NiAs-type beryllium telluride (P6_3/mmc, #194), under an applied pressure of 20 GPa by GGA-PBEsol -> density of states within about 0.2 eV of the Fermi level 0.157 states/eV per atom, mean Fermi velocity 7.122 10⁵ m/s